{"compound": "Al2Mn", "space_group": "I4/mmm", "method": "DFT (r2SCAN)", "volumetric mass density [g/cc]": 4.27, "E_coh per atom [eV atom⁻¹]": 3.69, "DOS at E_F [per eV per atom]": 0.367}
{"compound": "Sr10Ni5O19", "space_group": "C2/m", "method": "DFT (r2SCAN)", "shear modulus [GPa]": 67, "Young's modulus (Y) [GPa]": 171}
{"compound": "BiAl5P4", "space_group": "Cmc21", "method": "r²SCAN+rVV10", "net magnetization [μ_B/atom]": 0.00}
{"compound": "Mn6Si2B", "space_group": "P-62m", "system": "(10-10) surface", "method": "DFT (r2SCAN)", "E_surf [J m⁻²]": 2.10}